crystal & space group & case & functional & result \\
\hline
CaPd3O6 & Cmmm & temperature: 300 & Boltzmann equation in PET-MAD, on a structure that the potential relaxed and DFT didn't & average lattice thermal conductivity at room temperature from the Boltzmann transport equation with a machine-learned potential 30.40 W/(m K); largest principal value of the lattice thermal conductivity tensor at room temperature (machine learning interatomic potential, phonon BTE) 35.41 W/(m K); κ_L along the lowest-κ direction at room temperature (MLIP, BTE) 24.69 W/(m K); MLIP-based Boltzmann-transport lattice thermal conductivity anisotropy (highest/lowest direction) at room temperature 1.43; isotropic average of κ_l at room temperature in the absence of isotopic disorder (MLFF-based Boltzmann transport calculation) 31.58 W/(m K); phonon ⟨Γ/ω⟩ at room temperature (MLIP, BTE) 0.83 % \\
Ni2Be2P & P3m1 & (10-10) facet, without spin polarization & r²SCAN & surface energy 1.96 J m⁻² \\
Fe5CoB2 & Pmn21 & (210) surface & r²SCAN & workfunction 4.23 eV \\
LiGaSiSe4 & I-4 & - & DD-r2SCANH with spin-orbit coupling & calculated electronic band gap 3.88 eV \\
AgRhSe2 & R3m & element: Ag & r2SCAN+rVV10 & lowest phonon frequency ω_min across Γ (acoustic modes excluded) and the cell-doubling q-points in vdW-inclusive r2SCAN 4 cm^-1 \\
ZrCoP & Pnma & - & PBEsol & bulk modulus 214 GPa \\
Ca2ScNbO6 & R3 & - & r²SCAN & low-frequency dielectric constant 26.6 \\
Ba5O3Se2 & Immm & - & r2SCAN+rVV10 & theoretical density 5.43 g/cm^3; ΔE vs. competing phases 71 meV atom⁻¹; E_coh per atom 5.09 eV atom⁻¹ \\